Crystal  System  Method  Remark  Lowest-energy charge state over the entire In$_{0.5}$Ga$_{0.5}$As bandgap [e]
near-interface arsenic vacancy at the Al$_{2}$O$_{3}$/In$_{0.5}$Ga$_{0.5}$As(001) interface with cation termination  7.9 Å into the In0.5Ga0.5As from interface 2, the lower cation-terminated (001) face of In0.5Ga0.5As against Al2O3, at a site bonded to 2 Ga + 2 In  HSE06  one site in one model; shallow levels aren't counted  1